Task: estimate the PBE+D3(BJ) result for an atomically thin sheet of rhombohedral BiSbSeTe<sub>2</sub> in R3m (2-layer) (remark: doubtful).
Answer: ionization potential (IP) 4.7 eV

Task: estimate the PBEsol result for a (11-20) slab of trigonal MgZnO<sub>2</sub> in P3m1 (6.5 Å thick film).
Answer: ionization potential (IP) 5.8 eV

Task: estimate the HSE06 result for a neutral O vacancy (4-fold site) in a sheet of HAlO2 (32-atom cell) (remark: doubtful).
Answer: ionization potential (IP) 3.8 eV

Q: What does optB86b-vdW give for a (110) slab of zinc blende indium monophosphide in F-43m (12.6 Å thick film)?
A: The ionization potential (IP) is 5.3 eV.
When the (110) surface of InP (F-43m) is measured, the ionisation energy is 5.69 eV ((110) face, photothreshold).